In2La3 [Immm], -3.6% biaxial strain parallel to (010) by DFT (PBEsol) → volume per atom 29.2 Å³/atom
Al2Ga3P3Se3 [Pm] by DFT (PBEsol) → volume per atom 22.1 Å³/atom
HfSnS4 [P-3m1], 1 + 1 superlattice by PET-MAD-S 1.6+D3(BJ) (machine-learned potential) → volume per atom 22.7 Å³/atom
GdOH [P4/nmm] by DFT (r2SCAN) → volume per atom 11.3 Å³/atom
ordered Sn0.5Ge0.5O2 [Cmmm] by DFT (PBEsol) → volume per atom 10.8 Å³/atom
ordered ZrIn0.5Al0.5 [P4/mmm] by SCAN → volume per atom 20.4 Å³/atom
HfTa3Nb2Au2 [I4mm] by MS1 → volume per atom 17.8 Å³/atom
Cd2In2S8Zn3 [F222] by PET-OMat-S+D3(BJ) (machine-learned potential) → volume per atom 22.8 Å³/atom